First-principles data

crystal	case	functional	remark	mean phonon-defect scattering rate from the mass change alone (2 THz) [ns⁻¹]	mean phonon-defect scattering rate from the mass change alone (3 THz) [ns⁻¹]	mean phonon-defect scattering rate from the mass change alone (4 THz) [ns⁻¹]	mean phonon-defect scattering rate from the mass change alone (6 THz) [ns⁻¹]	mean phonon-defect scattering rate from the mass change alone (8 THz) [ns⁻¹]	mean phonon-defect scattering rate from the mass change alone (12 THz) [ns⁻¹]
rock-salt magnesia	bismuth substitutional on magnesium, net charge +1 per defect, number density 1 x 10^20/cm^3, scattering by free charge carriers excluded	r2SCAN + T-matrix and Boltzmann transport	this method missed its lab check on dopants that give free carriers	15	700	150	44	27	22